Computed values

Formula	System	Method	Remark	Areal density of N(film)–Ti(electrode) contacts [per nm²]	min. contact length (film N to electrode Ti) [Å]	Average N(film)–Ti(electrode) bond length [Å]	Areal density of Ga(film)–Ti(electrode) contacts [per nm²]	min. contact length (film Ga to electrode Ti) [Å]	Average Ga(film)–Ti(electrode) bond length [Å]
TiB2(0001)/w-Ga0.67Sc0.33N(0001)/TiB2(0001) junction in short circuit with Ti termination of both electrodes	8 cation planes thick, ordered alloy with zigzag chains of the rarer cation, AlB2-type TiB2 strained to fit the film, single domain, at the interface that the polarization points toward	r2SCAN+rVV10	not checked against measurements; the electrode is strained by up to 5.3%; an interface reacted; the film reconstructed here	31.7	2.05	2.07	14.1	2.58	2.86